DFT results

## trigonal Pd2AuTe6 in P-31c, trigonal
OFR2 results
remark: doubtful: it includes the strain energy of another functional's geometry
total energy with respect to the P-31m configuration with 67% unlike-atom pairs: 2.817 meV atom⁻¹